Compound & System & Theory & net spin population on the first reactant fragment \\
\hline
the reactant complex of the gas-phase insertion Co(tmeda)Cl2 + SiCl2 → Co(SiCl3)(tmeda)Cl & quartet; tmeda: tetramethylethylenediamine & ωB97X-D3(BJ) & 2.92 \\
product complex (PC) for the abstraction NiCl$_2$(g) + SiH$_3$(g) → NiCl(g) + SiH$_3$Cl(g) & spin multiplicity 2 & ωB97X-D3(BJ) & 0.95 \\